Ga$_{3}$AlAs$_{3}$Bi [R3m, rhombohedral] by DFT (r2SCAN) (remark: doubtful; metallic, and in good metals electrons carry most of the heat; the lattice part leaves out scattering by electrons, so may be too high) → c-axis κ$_{lat}$ at 300 K 6.867 W/m·K
Cs2KInBr4 [P2/m], at 6 GPa by DFT (r2SCAN) → lattice parameter a 8.177 Å, lattice parameter b 4.006 Å, lattice parameter c 8.224 Å, ρ$_{calc}$ 4.683 g cm⁻³, average nearest-neighbor distance ⟨d$_{NN}$⟩ 3.149 Å, shortest Br–neighbor distance in the first coordination shell 3.073 Å
ZrTi$_{2}$Si$_{2}$ [P4/mbm, tetragonal] by WC → D(E) averaged from about 0.2 eV below to about 0.2 eV above E$_{F}$ 0.777 states/eV per atom
ordered Hf$_{0.75}$Zr$_{0.25}$N [Cmmm, orthorhombic] by HISS → theoretical band-gap energy 0.00 eV